{"compound": "Zn₄Al₃", "space_group": "P6₃/m", "system": "Zn_Al⁰ center, 28-atom cell, Al-rich growth conditions", "method": "PBEsol", "remark": "doubtful", "formation energy [eV]": -0.14}
{"compound": "Zr₃GeN", "space_group": "Cmcm", "system": "Sc_Zr center (14-fold site), 1 in every 18 substituted", "method": "HSE06", "substitution energy [eV]": 0.21}
{"compound": "HgZn2S3", "space_group": "P21", "method": "Stillinger-Weber (force field)", "remark": "without LO-TO splitting", "highest zone-center phonon frequency [cm⁻¹]": 459}
{"compound": "In3Ga2PAs4", "space_group": "Imm2", "method": "HSE06", "volume [Å³ per atom]": 25.6}
{"compound": "Pd₂ZnIn₂", "space_group": "P4/mbm", "system": "(100) surface plane, d_slab = 3.4 Å", "method": "PBEsol", "calculated band gap [eV]": 0.00}
{"compound": "CrB-type strontium monogermanide", "space_group": "Cmcm", "system": "Ba_Sr center, 1 in every 16 substituted", "method": "LDA", "density of states within about 0.4 eV of the Fermi level [states/eV per atom]": 0.388}
{"compound": "SrAuSbSe₃", "space_group": "P2₁/m", "system": "La_Sr center, 1 in every 4 substituted", "method": "PBEsol", "substitution energy [eV]": -0.54}
{"compound": "BaPd₂Al", "space_group": "Pmmn", "system": "(100) surface plane, d_slab = 8.6 Å", "method": "v2-sregTM", "density of states within about 0.2 eV of the Fermi level [states/eV per atom]": 0.484}
{"compound": "Li₂CoGeS₄", "space_group": "Pc", "system": "Te_S center (site 1 of 4), 1 in every 16 substituted", "method": "LDA", "net spin moment of the cell [μB]": 12, "largest spin moment on one atom [μB]": 2.227}
{"compound": "Pd₄AuSn", "space_group": "C2/m", "system": "(010) surface plane, d_slab = 7.9 Å", "method": "PBEsol", "surface energy [J/m²]": 1.63}
{"compound": "Zr₆SiGe₅", "space_group": "C2", "method": "mBEEF", "remark": "doubtful: it includes the strain energy of another functional's geometry", "energy of mixing from ZrSi and ZrGe in the Cmcm structure [meV/atom]": 4.014}
{"compound": "LaPdSi", "space_group": "P2₁3", "method": "HSE06", "formation energy [eV per atom]": -1.06}